{"compound": "ruthenium metal (Ru)", "space_group": "P6₃/mmc", "system": "complex of two silicon atoms replacing two ruthenium atoms, supercell of 96 sites, pair distance 4.69 Å, ideal sites 4.69 Å apart, 2 shared host neighbours", "method": "PBEsol on rescaled r²SCAN geometries", "remark": "the same calculation in r2SCAN missed its lab check on indium's pairs in Cu and Ag; the interaction reaches far, so further shells and periodic images may matter", "binding energy of the complex (positive if association is favoured) [eV]": 0.046}
{"compound": "Mo", "space_group": "Im-3m", "system": "Ru-F pair (Ru on Mo's site and F off-centre on a vacant Mo site), 108-site supercell, 3.30 Å apart, on lattice sites 3.15 Å apart, sharing 2 host neighbours, F beside 5 Mo", "method": "RPBE on rescaled r²SCAN geometries", "remark": "the same calculation in r2SCAN missed its lab check on indium's pairs in Cu and Ag; may include binding to the vacancy beside F", "binding energy of the complex (positive if association is favoured) [eV]": 0.250}